DFT results

We ran HISS on Zr7C2N5 in P-1, No. 2 and found that its density of states within about 0.4 eV of the Fermi level is 0.242 states/eV per atom.